compound  case  method  remark  result
(2×1) dimer reconstruction of silicon (100) bearing one chemisorbed hydrogen atom on each dimer atom  reaction Si-H* + PCl3 → Si-PCl2* + HCl (ligand exchange on a hydrogen-ended surface), 1.18 nm² cell  transition-state theory on HSE06-D3(BJ)//r2SCAN+rVV10 with a ωB97M-V cluster correction  not checked against measurements; a lower path may exist  base-10 logarithm of the forward reaction rate (s⁻¹ per vacant site) for the gaseous reactant at 1 Torr and 100 °C -25.1; base-10 logarithm of the forward reaction rate (s⁻¹ per vacant site) for the gaseous reactant at 1 Torr and 200 °C -19.4; base-10 logarithm of the forward reaction rate (s⁻¹ per vacant site) for the gaseous reactant at 1 Torr and 300 °C -15.7; base-10 logarithm of the forward reaction rate (s⁻¹ per vacant site) for the gaseous reactant at 1 Torr and 400 °C -13.0; decadic logarithm of the unimolecular rate constant (s⁻¹) for reaction of the adsorbed complex at 100 °C -18.6; decadic logarithm of the unimolecular rate constant (s⁻¹) for reaction of the adsorbed complex at 200 °C -12.0
α-cristobalite SiO2(101) with 4.9 single silanols per nm²  reaction Zn-O-H* + ZnEt2 → Zn-O-ZnEt* + C2H6 (next cycle's ligand exchange; following O-H* + ZnMe2 → O-ZnMe* + CH4 and then O-ZnMe* + H2O → O-Zn(OH)* + CH4; the grafted Zn is bonded to one O and one OH of the surface), 1.63 nm² cell  transition-state theory on r2SCAN+rVV10  this method missed its lab check on barriers; a barrierless path may exist; the reference surface relaxed to a lower form  base-10 logarithm of the forward reaction rate (s⁻¹ per vacant site) for the gaseous reactant at 1 Torr and 100 °C -3.7; base-10 logarithm of the forward reaction rate (s⁻¹ per vacant site) for the gaseous reactant at 1 Torr and 200 °C -2.8; base-10 logarithm of the forward reaction rate (s⁻¹ per vacant site) for the gaseous reactant at 1 Torr and 300 °C -2.1; base-10 logarithm of the forward reaction rate (s⁻¹ per vacant site) for the gaseous reactant at 1 Torr and 400 °C -1.6; decadic logarithm of the unimolecular rate constant (s⁻¹) for reaction of the adsorbed complex at 100 °C -0.9; decadic logarithm of the unimolecular rate constant (s⁻¹) for reaction of the adsorbed complex at 200 °C 2.0
H-covered Ge(110) with one adatom bound to each topmost Ge  etch step (*Ge)(*GeH)2GeI + HI(g) → (*GeH)2GeI2 + *GeH (HI breaking the Ge-Ge back bond), 1.36 nm² cell  transition-state theory on RPBE//r2SCAN+rVV10  r2SCAN+rVV10 missed its lab check on barriers; other bonds change too  base-10 logarithm of the reaction rate in s⁻¹ per unoccupied site, starting from the gaseous reactant at 1 Torr and 25 °C -31.1; base-10 logarithm of the reaction rate in s⁻¹ per unoccupied site, starting from the gaseous reactant at 1 Torr and 250 °C -16.3; base-10 logarithm of the reaction rate in s⁻¹ per unoccupied site, starting from the gaseous reactant at 1 Torr and 600 °C -8.3
β-Si3N4(0001) with 6.0 OH and 6.0 NH per nm²  etch step (*N)2(*NH)Si(OH) + H2O(g) → (*N)(*NH)Si(OH)2 + *NH (H2O breaking the Si-N back bond (to *N), with a neighbouring group of the surface as the proton's relay), 1.50 nm² cell  transition-state theory on HSE06-D3(BJ)//r2SCAN+rVV10  r2SCAN+rVV10 missed its lab check on barriers; the saddle may be that of another motion; the surface is metastable, as it has a lower form  base-10 logarithm of the reaction rate in s⁻¹ per unoccupied site, starting from the gaseous reactant at 1 Torr and 25 °C -25.2; base-10 logarithm of the reaction rate in s⁻¹ per unoccupied site, starting from the gaseous reactant at 1 Torr and 250 °C -13.7; base-10 logarithm of the reaction rate in s⁻¹ per unoccupied site, starting from the gaseous reactant at 1 Torr and 600 °C -7.5; decadic logarithm of the barrier-crossing rate constant in s⁻¹ from the adsorbed state at 25 °C -23.1; decadic logarithm of the barrier-crossing rate constant in s⁻¹ from the adsorbed state at 250 °C -8.0; decadic logarithm of the barrier-crossing rate constant in s⁻¹ from the adsorbed state at 600 °C 0.0